Calculated properties

## Ir2YSi2(001) (No. 139)
RPA, on RPBE's structures results
E_ads^RPA(CO): -1.11 eV

## Hg7Cd8TaTe8Se8 (P1)
r2SCAN+rVV10 results
formation energy from the elements: -0.35 eV atom⁻¹

## Hf2Sn (I4/mcm), (211) surface
r2SCAN results
E_vac − E_F: 4.24 eV

## Cu2Pd3Se4 (P21/c)
r2SCAN results
net magnetization: 0.00 Bohr magnetons per atom

## D019 SnMn3
r2SCAN results
ρ: 7.13 g/cm3
formation energy with respect to competing phases: 17 meV atom⁻¹
cohesive energy: 3.28 eV atom⁻¹
electronic density of states at the Fermi level N(E_F): 0.73 per eV per atom

## MnSn15O32 (Fmmm)
r2SCANh results
remark: the magnetic order is undecided
net magnetization: 0.06 Bohr magnetons per atom

## CoFe4Th (No. 187)
r2SCAN results
shear modulus: 61 GPa
modulus of elasticity in tension: 160 GPa

## PdZr2Sb3(112) (No. 115)
LDA results
E_surf: 1.27 J/m2

## CdPdAs4O12 (P-31m), neutral O vacancy
r2SCAN results
change in net magnetic moment per vacancy: 2 μB

## W5SiB18 (No. 156), dilute Si solute
r2SCAN results
remark: with the Si on B
enthalpy of solution of the dopant at saturation: 2.80 eV

## MnSr2SbO6 (No. 87)
r2SCAN+U results
ρ: 5.95 g/cm3
formation energy with respect to competing phases: -23 meV atom⁻¹

## Zr6CO (No. 155)
r2SCAN results
net magnetization: 0.00 Bohr magnetons per atom

## GaCoMn (No. 156)
r2SCAN results
shear modulus: 63 GPa
modulus of elasticity in tension: 163 GPa

## GdNa2KBr6 (No. 146)
HSE06 results
computed electronic band gap: 5.55 eV

## ZnAlAsS (R3m), neutral S vacancy
r2SCAN results
change in net magnetic moment per vacancy: 0.00 μB

## Sc5Te8 (No. 12)
r2SCAN results
volume: 30.8 Å3/atom